{"compound": "GeSiN2O", "space_group": "Pc", "system": "F substituting for O (next to 1 Ge and 1 Si), 1 in 8", "method": "vdW-DF-cx", "net μ_spin per cell [μ_B]": 1, "maximum local spin moment [μ_B]": 0.445}